rhombohedral Ti2GaN (titanium gallium nitride) [R-3m, rhombohedral] by PET-OMat-S (machine-learned potential) => G_VRH 83.51 GPa, Young's modulus E in the Hill approximation 209.3 GPa, elastic stiffness constant C11 259.8 GPa, elastic stiffness constant C12 70.33 GPa, elastic stiffness constant C13 84.11 GPa, elastic stiffness constant C33 277.6 GPa
monoclinic CaPbS2 (calcium lead sulfide) [C2/m, monoclinic] by r2SCAN (remark: doubtful) => average electron effective mass 0.56 m_0
orthorhombic CuSn4 intermetallic [Ccce, orthorhombic] by PBEsol => lowest zone-center optical phonon frequency (negative if imaginary) 35.15 cm-1
tetragonal LuSc3Zn2In2 intermetallic [I4mm, tetragonal] by HSE12s => DOS within ~0.4 eV of EF 0.509 states/eV per atom, mixing energy relative to Sc2ZnIn and Lu2ZnIn in the P4/mmm structure 5.779 meV atom⁻¹
InGa2Al2N5 [Imm2] by PBEsol => isotropic aggregate VP 7.559 km s⁻¹, transverse acoustic velocity vT in polycrystalline form 4.183 km s⁻¹, θD from elastic constants 610.6 K
monoclinic K2CaZrS4 (potassium calcium zirconium sulfide) [P2/m, monoclinic] by PET-MAD-S 1.6 (machine-learned potential) => atomic volume 24.8 Å³ per atom
tetragonal KRbH2F4 [I422, tetragonal], at 4 GPa by PBEsol (remark: without LO-TO splitting) => ω_max(Γ) 1728 cm-1
tetragonal Co3GeAl2 [P4/mmm, tetragonal] by PBEsol+SOC => DOS within ~0.2 eV of EF 0.491 states/eV per atom, largest atomic spin magnetic moment 0.542 μB, maximum magnitude of the site-projected orbital moment 0.020 μB
tetragonal Cu2CdCl4 (copper cadmium chloride) [P-42m, tetragonal], on the lattice of Cu2ZnCl4 by PBEsol (remark: doubtful) => static dielectric constant 7.9
tetragonal Ba4GeP [P4/mmm, tetragonal], +1.8% shear strain between [110] and [001] by r2SCAN => DOS within ~0.2 eV of EF 0.629 states/eV per atom, elastic strain energy 0.289 meV atom⁻¹, shear stress component 0.130 GPa
orthorhombic La2GaAl2Ge (lanthanum gallium aluminum germanide) [Amm2, orthorhombic] by HISS => computed bandgap 0.00 eV
In3Ga2AlSb6 [P3m1] by LDA => atomic volume 30.9 Å³ per atom